Compound, Theory, Remark, Result
"As_Si at the a-Ti₀.₅₀Si₀.₅₀/Si contact (plane 2, site 1, 4 Si neighbours, sample 21)", "r2SCAN (our DFT code, unrelaxed)", -, "E_seg relative to the bulk -0.616 eV; change in electron barrier height (ΔΦB,n) -0.457 eV"
"B migration along Si⁴⁺-O-Si⁴⁺ in amorphous SiO₂ (model B, across site 27, Si-O-Si angle 137°)", PET-MAD (a learned potential), -, reaction energy of the hop -0.321 eV; E_mig 0.812 eV
departure of HCOF from F₃Si-OCHF₂, "OrbMol (a learned potential, on PBE0 structures)", -, activation barrier 1.256 eV; energy of reaction (ΔrE) -0.245 eV
"O hopping along Ge(for Si⁴⁺)-CH2(for O)-Si⁴⁺ in amorphous SiO2, model G (across 21: Si-O-Si 130°)", hybrid DFT (HSE06), -, reaction energy of the hop -0.991 eV; E_mig 2.49 eV
"Ga for Ge in plane 1 (site 3, with 2 Ti, 1 Ge and 2 Si as neighbours) at a contact of amorphous Ti0.33(Si,Ge)0.67 on Si0.5Ge0.5, sample 3", "r2SCAN (VASP, relaxed)", -, "E_seg relative to the bulk -0.46 eV; change in electron barrier height (ΔΦB,n) 0.291 eV; extra volume due to the impurity atom 0.323 Å³"
"In-for-Si substitution in layer 1 of a-Ti₀.₅₀Si₀.₅₀/Si interface sample 11 (site 1, NN: 3 Ti + 3 Si)", DFT (r2SCAN), -, extra volume due to the impurity atom 7.42 Å³; post-dopant-removal residual energy 0.00091 eV; abs(ΔV) remaining after removal of the dopant 0.13 Å³
Mo Σ9(221) grain boundary (structure 2), "r2SCAN (our DFT code, on a learned potential's structure, cutoff ev: 500, mesh ang: 32, transmission mesh ang: 180)", -, area-specific resistance 0.9441 fΩ m²
Ru grain boundary on (112̄1) with interstitial hole 1 occupied by O, PET-MAD (a learned potential), -, ΔE_seg per defect -0.647 eV; grain boundary excess volume 0.394 Å
Σ5(310) boundary in copper modeled in a 2-fold cell with an interstitial oxygen impurity at site 1, PET-MAD (a learned potential), -, ΔE_seg per defect -0.838 eV; grain boundary formation energy 0.617 J m-2; grain boundary excess volume 0.402 Å
Σ9(221) boundary in iridium with its spacious atomic site left vacant, PET-MAD (a learned potential), -, ΔE_seg per defect -1.29 eV; grain boundary formation energy 1.40 J m-2; grain boundary excess volume 0.401 Å
3-fold supercell of the Σ11(113) copper grain boundary with one atom removed from the small-volume site, PET-MAD (a learned potential), -, ΔE_seg per defect 0.0332 eV; grain boundary formation energy 0.958 J m-2; grain boundary excess volume 0.426 Å
H₃SiH₂Si–Cl bond activation via BCl insertion, "OrbMol (a learned potential, on PBE0 structures)", -, complex binding energy 5.61 kJ/mol; energy of the insertion transition state relative to the free reactants 16.93 kJ/mol; overall reaction energy -239.08 kJ/mol
a Σ27(552) grain boundary in Mo with its roomy atom taken out and S for its tight atom, PET-MAD (a learned potential), -, ΔE_seg per defect -1.59 eV; grain boundary excess volume 0.937 Å
"O diffusion along the Si³⁺-Si³⁺-O path at the Si(001)/SiO₂ interface (model B, entry 2, Si-Si distance 2.26 Å, Si-O-Si angle 125°)", "r2SCAN (VASP, on a learned potential's structure)", -, reaction energy of the hop 6.32 eV; E_mig 6.89 eV
O/Al(1 ML)/Re(0001), the mean of r2SCAN and BEEF-vdW, may be unconverged, change in surface work function upon adsorption of 1/4 ML 0.46 eV
oxygen on Nb(110) at +7.5% strain, PET-MAD (a learned potential), -, adsorption energy ΔE_O at θ = 1/4 ML -6.14 eV; differential adsorption energy of oxygen on going from 1/4 to 1/2 monolayer -5.89 eV; incremental adsorption energy of O from 1/2 to 1 ML coverage -5.24 eV; ω⊥ of adsorbed O at θ = 1/4 ML 457 1/cm
oxygen adsorbed on Sc(0001) strained by +2%, the mean of r2SCAN and BEEF-vdW, -, adsorption energy ΔE_O at θ = 1/4 ML -6.57 eV; differential adsorption energy of oxygen on going from 1/4 to 1/2 monolayer -6.51 eV; incremental adsorption energy of O from 1/2 to 1 ML coverage -6.40 eV; change in surface work function upon adsorption of 1/4 ML 0.04 eV; ω⊥ of adsorbed O at θ = 1/4 ML 258 1/cm; surface–subsurface layer swap energy with adsorbed O 0.00 eV per atom
the insertion of As(NH2) into H3Si-SnH3, "OrbMol (a learned potential, on PBE0 structures)", -, energy of the insertion transition state relative to the free reactants 6.98 kJ/mol; overall reaction energy -186.91 kJ/mol; singlet–triplet splitting of the attacking species -11.80 kJ/mol
"P migration in the +1 charge state along Si⁴⁺-O-Si⁴⁺ in amorphous SiO₂ (model A, across site 5, Si-O-Si angle 125°)", PET-MAD (a learned potential), -, reaction energy of the hop -0.0724 eV; E_mig 2.08 eV
"silicon moving by the Si(0)-Si(3+)-O route at the boundary of SiO₂ with (001)-oriented silicon (entry 1 of model A, Si-Si length 2.39 Å, Si-O-Si angle 118 deg) at a strain of +3.0%", PET-MAD (a learned potential), -, reaction energy of the hop 1.45 eV; E_mig 1.45 eV
O-covered Ni(111), r2SCAN (our DFT code), may be unconverged, change in surface work function upon adsorption of 1/4 ML 0.89 eV
"In substituting for Si in atomic plane 3 of the interface between amorphous Ti₀.₅₀(Si,Ge)0.50 and Si₀.₅Ge₀.₅ (site 1, coordinated by 3 Ge and 1 Si, sample 4)", a tunnelling model on HSE06 + SOC, -, log10 of the specific contact resistance in Ω cm² -9.08
"S for Si in the film (site 1, with 4 Ti and 3 Si as neighbours) at a contact of amorphous Ti0.50Si0.50 on Si, wide sample 8", "r2SCAN (VASP, unrelaxed)", -, "E_seg relative to the bulk -1.41 eV; change in electron barrier height (ΔΦB,n) -0.0759 eV"
Σ3(112) grain boundary in Mo with O at interstitial site 2 and substitutional O at the tight site in a 2-fold supercell, DFT (r2SCAN), -, ΔE_seg per defect -1.65 eV; grain boundary formation energy -1.49 J m-2; grain boundary excess volume 0.698 Å; area-specific resistance 0.8406 fΩ m²